DFT results

Q: What does HSE06 give for O vacancy with added H near the amorphous SiO₂/amorphous InGaZnO₄ interface (model 2) (0.4 Å into the a-SiO₂ from interface 1) (remark: one site in one model; includes a wider rearrangement of the stack; not checked against measurements)?
A: The binding energy (positive if bound) relative to a free H atom (charge +1 before and after) is 3.89 eV, the binding energy (positive if bound) relative to a free H atom (charge 0 before and after) is 0.85 eV and the binding energy (positive if bound) relative to a free H atom (Fermi level at the CBM of amorphous InGaZnO4) is 2.65 eV.

Task: estimate the r2SCAN result for Sn_Ga with added H near the a-Al₂O₃/a-InGa₃Zn₂O₈ interface (2.2 Å into the a-InGa₃Zn₂O₈ from interface 1) (remark: one site in one model; not checked against measurements).
Answer: binding energy (positive if bound) relative to a free H atom (Fermi level at the VBM of amorphous InGa3Zn2O8) 4.44 eV, binding energy (positive if bound) relative to a free H atom (Fermi level at mid-gap of amorphous InGa3Zn2O8) 3.58 eV and binding energy (positive if bound) relative to a free H atom (Fermi level at the CBM of amorphous InGa3Zn2O8) 2.73 eV

Task: estimate the HSE06 result for V_Ga + H near the interface of an amorphous HfO₂ film on amorphous InGa₃Zn₂O₈ (3.0 Å into the a-InGa₃Zn₂O₈ from interface 1) (remark: one site in one model; the defect moves or rebonds away from this site; includes a wider rearrangement of the stack; the passivant doesn't stay bonded at the defect; an unsure charge correction; not checked against measurements).
Answer: binding energy (positive if bound) relative to a free H atom (Fermi level at the VBM of amorphous InGa3Zn2O8) 6.66 eV

Q: What does HISS give for an O vacancy with added H near the interface of La-doped HfO2/SiO2 on Si(001) (0.2 Å into the amorphous HfO2 from interface 2, the first interface of SiO2 with HfO2) (remark: one site in one model; includes a wider rearrangement of the stack; a lower structure may be missing; the passivant doesn't stay bonded at the defect; its depth differs with its charge; not checked against measurements)?
A: The binding energy (positive if bound) relative to a free H atom (Fermi level at the VBM of Si) is 2.52 eV and the binding energy (positive if bound) relative to a free H atom (Fermi level at mid-gap of Si) is 1.82 eV.

Task: estimate the HISS result for a Si dangling bond (backed by two N and one O) with added H near the interface of SiO2 on Si3N4 (0.7 Å into the a-Si₃N₄ from interface 2) (remark: one site in one model; a lower structure may be missing; not checked against measurements).
Answer: binding energy (positive if bound) relative to a free H atom (charge 0 before and after) 4.11 eV, binding energy (positive if bound) relative to a free H atom (Fermi level at mid-gap of amorphous Si3N4) 4.11 eV and binding energy (positive if bound) relative to a free H atom (Fermi level at the CBM of amorphous Si3N4) 1.86 eV

Q: What does r2SCAN give for a Si dangling bond with three C neighbors and an added H atom near the 4H-SiC(112̄0)/SiO₂ interface (0.8 Å on the 4H-SiC side of interface 1) (remark: one site in one model; a lower structure may be missing; the same calculation in HSE06 missed its lab check)?
A: The binding energy (positive if bound) relative to a free H atom (charge +1 before and after) is 2.60 eV, the binding energy (positive if bound) relative to a free H atom (charge 0 before and after) is 3.90 eV, the binding energy (positive if bound) relative to a free H atom (Fermi level at the VBM of 4H-SiC) is 2.79 eV, the binding energy (positive if bound) relative to a free H atom (Fermi level at mid-gap of 4H-SiC) is 3.90 eV and the binding energy (positive if bound) relative to a free H atom (Fermi level at the CBM of 4H-SiC) is 3.72 eV.

Q: What does HSE06 give for O vacancy with added H near the amorphous Al₂O₃/amorphous InGaZnO₄ interface (2.4 Å into the a-InGaZnO₄ from interface 1) (remark: one site in one model; a nearby site is lower; a lower state of another sort isn't counted; a lower structure may be missing; the passivant doesn't stay bonded at the defect; includes a wider rearrangement of the stack; not checked against measurements)?
A: The binding energy (positive if bound) relative to a free H atom (Fermi level at the VBM of amorphous InGaZnO4) is 6.03 eV, the binding energy (positive if bound) relative to a free H atom (Fermi level at mid-gap of amorphous InGaZnO4) is 4.72 eV and the binding energy (positive if bound) relative to a free H atom (Fermi level at the CBM of amorphous InGaZnO4) is 3.41 eV.

Task: estimate the HISS result for O vacancy with added H near the amorphous HfO₂/amorphous In₃GaZn₂O₈ interface (0.5 Å into the a-In₃GaZn₂O₈ from interface 2) (remark: one site in one model; the defect moves or rebonds away from this site; a lower structure may be missing; the passivant doesn't stay bonded at the defect; includes a wider rearrangement of the stack; not checked against measurements).
Answer: binding energy (positive if bound) relative to a free H atom (Fermi level at the VBM of amorphous In3GaZn2O8) 5.26 eV and binding energy (positive if bound) relative to a free H atom (Fermi level at mid-gap of amorphous In3GaZn2O8) 3.66 eV